Computed values

| crystal | space group | case | method | Mg dopant offset from the lattice site at q = 0 [Å] |
|---|---|---|---|---|
| rutile TiO2 | P42/mnm | Mg on Ti's site | HSE06 hybrid DFT | 0.17 |